MoCp2Cl2 adsorbed on Mo(110) precovered with 9.1 NH per nm², in-plane cell area 1.75 nm² by optB88-vdW//rev-vdW-DF2 (remark: the same calculation in rev-vdW-DF2 missed its lab check on clean surfaces; the layer rearranges into a higher form than its reference, and a lower one may exist; an adsorbed state may be short-lived; it may split as it lands; the layer has a lower arrangement that the search missed; it binds differently on the clean surface) -> adsorption energy penalty vs. the clean surface (positive = weaker binding) 1.43 eV
atomic hydrogen on Ir(211) at a preadsorbed hfac coverage of 2.2 nm⁻², 1.82 nm² cell, hfac: hexafluoroacetylacetonate by rev-vdW-DF2 (remark: this method missed its lab check on clean surfaces; the clean surface's cell may differ in width) -> adsorption energy penalty vs. the clean surface (positive = weaker binding) 0.19 eV
CH3CH2I(ads) on Ru(0001) with an initial acetylacetonate coverage of 2.5 per nm², 1.59 nm² cell, acac: acetylacetonate by r²SCAN+rVV10//rev-vdW-DF2 (remark: the same calculation in rev-vdW-DF2 missed its lab check on clean surfaces; the clean surface's cell may differ in width) -> adsorption energy penalty vs. the clean surface (positive = weaker binding) -0.06 eV
CH3OH adsorbed on Rh(111) precovered with 1.3 hfac per nm², 1.57 nm² cell, hfac: hexafluoroacetylacetonate by r²SCAN+rVV10//rev-vdW-DF2 (remark: the same calculation in rev-vdW-DF2 missed its lab check on clean surfaces; the slab's lower magnetic state isn't used; the clean surface's cell may differ in width) -> adsorption energy penalty vs. the clean surface (positive = weaker binding) -0.51 eV
SiH2I on the Si-terminated (110) surface of Mo3Si precovered with 5.9 I/nm², in-plane cell area 1.35 nm² by optB88-vdW//rev-vdW-DF2 (remark: the same calculation in rev-vdW-DF2 missed its lab check on clean surfaces; an adsorbed state may be short-lived) -> adsorption energy penalty vs. the clean surface (positive = weaker binding) 1.68 eV